DFT results

r2SCAN+rVV10 gives the reaction SiH2I2(g) → SiH2I* + I* (dissociative adsorption) at two neighbouring rebonded atoms at a step's foot (bare Si and bare Si) on Si(001)-(2×1):H surface with SB steps of the rebonded type, bare only at the reaction site (cell cross-section 4.73 nm² parallel to the surface) a Si-Si internuclear distance across the new bond in the optimized product structure of 2.36 Å and an I-Si internuclear distance across the new bond in the optimized product structure of 2.49 Å.
PBEsol ΔSCF on r2SCAN+rVV10 geometries gives a surface In atom (bonded to 4 O, and to N of the adsorbate; 1.0 Å below the adsorbate-free surface's top heavy atom) beside intact adsorbed In(NMe2)3 on bare a-InGaZnO4 surface (0.86 nm⁻² coverage) (remark: its lab check passed, but had no case like this; one small patch, and a learned potential made the glass) an EB(In 3d5/2) − EB(substrate In 3d5/2) of -0.12 eV.
r2SCAN+rVV10 gives the reaction BCl3 → BCl2* + Cl* (dissociative adsorption) on (0001)-oriented SiO2 in the α-quartz phase with an uncovered, siloxane-bridged surface (calculated in a cell of 1.44 square nanometers) (remark: charges from the smooth valence density) an atoms-in-molecules (Bader) charge on the reacting silicon in the activated complex of 3.15 e, an atoms-in-molecules (Bader) charge on the reacting oxygen in the activated complex of -1.63 e, an atoms-in-molecules (Bader) charge on the reacting boron in the activated complex of 2.19 e and an atoms-in-molecules (Bader) charge on the reacting chlorine in the activated complex of -0.71 e.
RPBE predicts that an isolated Au adatom on Au(111) (remark: the same calculation in r2SCAN+rVV10 missed its lab check on metal adatoms) has an adatom binding energy relative to the free atom (negative = bound) of -1.977 eV.
HISS gives O on As's site with added H near the interface of Al2O3 on As-terminated In0.5Ga0.5As(001) (4.4 Å inside the In0.5Ga0.5As from interface 1, where its top As-terminated (001) surface meets Al2O3) (remark: one site in one model; not checked against measurements) an Eb(H) at constant q = +1 (vs. free H atom, Eb > 0 means bound) of 2.62 eV, an Eb(H) at constant q = 0 (vs. free H atom, Eb > 0 means bound) of 3.00 eV and an E_bind(H) (isolated-atom reference, exothermic positive, EF at midgap of In0.5Ga0.5As) of 2.63 eV.
ωB97M-V//r2SCAN+rVV10 predicts that the reaction Ti(CF3COO)* + CF3COOH(g) → Ti(CF3COO)2* + H* (on O) at a top Ti atom (originally bonded to 5 O) on (110) face of rutile TiO2 without adsorbates (simulation cell with a 1.15 nm² cross-section parallel to the surface) (remark: not checked against measurements; a state may be metastable; sensitive to the slab's thickness) has a reaction energy of ligand uptake of -1.01 eV.
LC-ωPBE-D3(BJ)/SMD//B3LYP-D4 with no outer waters gives the reaction [Fe(H2O)6]³⁺ + C5H5N ⇌ [Fe(C5H5N)(H2O)5]³⁺ + H2O in aqueous solution (ligand, in any protonation state: pyridine) (remark: the same calculation in ωB97M-V/SMD missed its lab check; the method's mean absolute error on like measurements is 8.8 log units) a log stability constant (log₁₀ K) at 25 °C of 4.6.
LDA on r2SCAN+rVV10 geometries gives a shorted capacitor of polar (Pca21) HfO2 (001) between Nb-ended NbN(111) electrodes (8 cation planes thick, rock-salt NbN strained to fit the film, abrupt single-domain model, polarization counted from cubic fluorite) (remark: the same calculation in r2SCAN+rVV10 missed its lab check; includes any change in the interface's bonding) a Φn(P away from electrode) − Φn(P toward electrode) of -0.61 eV.
RPBE//rev-vdW-DF2 gives the reaction Sc(acac)3* → Sc(CH3C(O)CHC(CH2)O)(acac)2* + H* on Al/Sc-terminated Al3Sc(111) (acac: acetylacetonate) (remark: this method puts whole depositions too far uphill) a reaction energy with each species adsorbed separately of 0.25 eV.
PW6B95-D3(BJ) on a saddle from the learned potential OrbMol-v2 predicts that the gas-phase oxidative addition Pt(PF3)3 + SiH4 → PtH(SiH3)(PF3)3 (remark: not checked against measurements; DFT didn't confirm this saddle) has an electronic energy of the transition state for step 2 of 2 on the singlet pathway relative to the separated reactants of -13.4 kJ mol⁻¹.
r2SCAN+rVV10 gives GeCl4 adsorbed on Ge(100)-(2×1) with H-Ge-Ge-H surface dimers (one H per dimer atom) (cell footprint 1.28 nm²) an adsorption-induced dipole moment per cell, positive if its positive end points away from the surface of 0.01 e Å, a zero-point correction to the adsorption energy, ΔE_ZPE of 0.01 eV and a harmonic ΔS of adsorption at 250 °C and 1 bar of -149 J/(mol K).
RPBE//rev-vdW-DF2 gives the reaction CHCHCH(O)CHCCC* + O* → CCHCH(O)CHCCC* + OH* on Ru(10-11) (remark: a much lower path may exist) an ETS − EIS, with the reactants adsorbed separately as the initial state of 1.56 eV.